Q: What does rev-vdW-DF2//r²SCAN+rVV10 give for the reaction O-H* + HfCp(NMe2)3 → O-Hf(NMe2)3* + CpH (first ligand exchange) on α-cristobalite SiO2(101) surface with a single-silanol density of 4.9 nm⁻² (1.63 nm² cell) (remark: r2SCAN+rVV10 missed its lab check on barriers; a higher saddle may lie on the way; includes a rearrangement after desorption)?
A: The overall barrier (largest rise from any state to a later one, desorption included) is 0.81 eV.

Q: What does r²SCAN+rVV10 give for the etch step *MoCl + *Cl → MoCl2(g) (the Mo is an adatom, and takes Cl from the terrace) on Mo(110) whose terrace holds 3.6 Cl atoms per nm² (1.12 nm² cell) (remark: not checked against measurements; a lower path may exist; the open-shell product is less sure)?
A: The overall barrier (largest rise from any state to a later one, desorption included) is 5.64 eV.